Computed values

Q: What does DFT (LDA) give for S substituting for Se in a sheet of TeSe2 (1 in 24)?
A: The electron affinity (EA) is 5.45 eV.

Task: estimate the rVV10 result for the point defect Sb_Mo in W₂TiMoS₈ [P3m1] (1 in 4).
Answer: average DOS within approximately ±0.4 eV of the Fermi level 0.240 states/eV per atom

Q: What does DFT-HSE06 give for Hf substituting for Mo (site 2 of 2) in Zn3Mo2O9 [P21/m] (1 in 4) (remark: doubtful: the moment doesn't fit the electron count, so bands are partly filled on this k-mesh)?
A: The calculated largest gap near E_F is 2.990 eV, the calculated energy separation between the highest filled and lowest empty states is 0.000 eV, the M_tot per cell is 1 μ_B and the maximum site-projected spin moment is 0.509 μ_B.

Q: What does DD-PBE0 give for the point defect Cd_Ir in K₂NaIrH₆ [Fm3̄m] (1 in 4)?
A: The calculated largest gap near E_F is 2.510 eV, the calculated energy separation between the highest filled and lowest empty states is 0.000 eV, the M_tot per cell is 1 μ_B and the maximum site-projected spin moment is 0.068 μ_B.

Q: What does r2SCAN-L give for Sr4Ru2CoNiSi4 [I-42m]?
A: The average DOS within approximately ±0.4 eV of the Fermi level is 0.577 states/eV per atom.

Q: What does PET-OMat-S (machine-learned potential) give for the point defect Ni_Sn in Cu₃Sn [P6₃/mmc] (1 in 6)?
A: The substitution energy is 0.46 eV.

Task: estimate the HSE06+D3(BJ) result for the point defect Hᵢ× in TiMo₃Se₈ [P6̄m2] (36-atom cell).
Answer: average DOS within approximately ±0.4 eV of the Fermi level 0.166 states/eV per atom

Q: What does SG4 give for the (010) face of calcium metaniobate [C2/m] (3.8 Å film)?
A: The ionisation energy is 7.02 eV.

Task: estimate the rVV10 result for the point defect Bi_Se (site 3 of 4) in Ga₈Te₃Se₄S [P1] (1 in 8).
Answer: a-axis length 3.977 Å, length of lattice vector b 6.838 Å, lattice constant c 16.88 Å, mean dopant–neighbour distance over the 3 closest atoms 2.776 Å and ΔV_atom/V_atom 1.051 %

Q: What does r2SCAN+SOC give for the point defect V_Ge× (site 1 of 3) in Sr₂PtZn₃Ge₄ [P4̄m2] (30-atom cell)?
A: The average DOS within approximately ±0.4 eV of the Fermi level is 0.323 states/eV per atom.

Task: estimate the DFT-r2SCAN result for Ni substituting for Co (next to 6 Fe and 2 Mn) in MnFe5Co6 [C2/m] (1 in 12).
Answer: substitution energy 0.39 eV

Task: estimate the DFT-HSE06 result for the point defect Sb_Si (4-fold site) in Mo₂CoNiSi₂ [R3m] (1 in 8) (remark: doubtful: it includes the strain energy of another functional's geometry).
Answer: substitution energy 0.71 eV

Q: What does SOGGA give for the (110) face of copper antimony disulfide [C2/c] (14.7 Å film)?
A: The ionisation energy is 4.57 eV.
Experiment gives CuSbS2 (Pnma) an ionisation energy of 4.98 eV (surface cleaned in vacuo, no thermal treatment, Sb- and S-rich surface, XPS).

Q: What does rMS-RPBEl give for the point defect C_Au× in KAuC₂ [P4/mmm] (32-atom cell)?
A: The M_tot per cell is 1 μ_B and the maximum site-projected spin moment is 0.251 μ_B.

Task: estimate the DFT (LDA) result for Cd₂SSe [P4̄m2].
Answer: calculated largest gap near E_F 0.461 eV and calculated energy separation between the highest filled and lowest empty states 0.461 eV

Q: What does DFT (LDA) give for the point defect Ga_Ge in LaZrGe [I4/mmm] (1 in 10)?
A: The average DOS within approximately ±0.4 eV of the Fermi level is 1.265 states/eV per atom.

Q: What does r2SCAN-L give for the point defect As_P in Y₂Pd₆P₃ [P31m] (1 in 9)?
A: The substitution energy is 0.43 eV.

Task: estimate the r2SCAN+D3(BJ) result for the point defect V_Ga× in Y₂ScGaN [P4/mmm] (30-atom cell).
Answer: average DOS within approximately ±0.4 eV of the Fermi level 0.638 states/eV per atom

Q: What does DFT-PBEsol give for the (110) face of Y₂RuCo [Fm3̄m] (9.4 Å film)?
A: The E_vac − E_F is 3.56 eV.

Q: What does DFT-PBEsol give for the (100) face of SrCoNiP₂ [I4̄m2] (5.7 Å film)?
A: The average DOS within approximately ±0.2 eV of the Fermi level is 0.585 states/eV per atom and the maximum site-projected spin moment is 0.000 μ_B.

Q: What does DFT-HSE06 give for a (100)-oriented slab of ScPd₅Ag₂ (about 8 Å thick ({110} on the underlying tetragonal axes), with Cu for the outermost Ag)?
A: The calculated energy gap is 0.00 eV.

Q: What does DFT-PBEsol give for the point defect Br_O (next to 2 Al and 1 V) in aluminum vanadate [Pnc2] (1 in 16)?
A: The calculated energy separation between the highest filled and lowest empty states is 0.000 eV.

Task: estimate the DFT-r2SCAN result for the point defect In_Co in dicobalt boride [I4/mcm] (1 in 16).
Answer: average DOS within approximately ±0.4 eV of the Fermi level 0.648 states/eV per atom, near-E_F spin polarization -59.29 %, M_tot per cell 18.07 μ_B and maximum site-projected spin moment 1.586 μ_B

Task: estimate the DFT-PBEsol result for Cs₂PbGeSb₂ [Cm].
Answer: volume 38.5 Å^3/atom

Task: estimate the DFT-r2SCAN result for Al8N4P2SbAs [Pm].
Answer: enthalpy of formation -0.64 eV per atom

Q: What does DFT (LDA) give for Au substituting for Cu (site 1 of 8) in RuCu8Al3 [P3m1] (12.5% Au)?
A: The average DOS within approximately ±0.4 eV of the Fermi level is 0.396 states/eV per atom.

Task: estimate the WC result for the (010) face of CaNi₂P₄ [Fddd] (6.9 Å film) (remark: doubtful: it includes the strain energy of another functional's geometry).
Answer: surface energy 1.23 J m⁻²

Task: estimate the DFT-PBEsol result for Sn₂Ge₅Si [Pm].
Answer: average DOS within approximately ±0.4 eV of the Fermi level 0.085 states/eV per atom

Q: What does r2SCAN+D3(BJ)-ATM give for Rb substituting for K in K2HfTaO6 [Fm-3m] (1 in 8)?
A: The average DOS within approximately ±0.4 eV of the Fermi level is 0.495 states/eV per atom.

Q: What does DFT-PBEsol give for a neutral Mg-on-La antisite in MgLaRh4 [F-43m] (24-atom cell)?
A: The average DOS within approximately ±0.4 eV of the Fermi level is 0.895 states/eV per atom.

Task: estimate the AM05 result for the (010) face of BaAgF₅ [P1̄] (13.5 Å film).
Answer: calculated minimum direct energy gap 1.077 eV

Task: estimate the DFT-PBEsol result for the point defect Ge_Si× in Sn₃Ge₇Si₂ [C2] (36-atom cell).
Answer: average DOS within approximately ±0.4 eV of the Fermi level 0.092 states/eV per atom